Calculated properties

According to DFT-r2SCAN, an O atom (bonded to 1 In and 2 Ga; 3.01 Å from the defect) at interstitial H (charge -1; as a hydroxyl; nearest metals Zn at 2.5 Å, Ga at 2.8 Å, In at 2.9 Å, Zn at 3.0 Å and Ga at 3.1 Å) in amorphous InGaZnO4 (cooled at 270 K/ps) (remark: not checked against measurements; a learned potential made the glass; metals trap two of the electrons, and in HSE06 such forms are almost never as stable as charge +1; includes a lasting rearrangement of the glass; without the cell's charged background, about 0.2 eV higher per unit of positive charge; with the core hole its sign may differ) has a ΔEB(O 1s, initial state) with respect to the pristine-film O average of -0.22 eV and a change in the atom's initial-state O 1s binding energy on introducing the defect of 0.15 eV.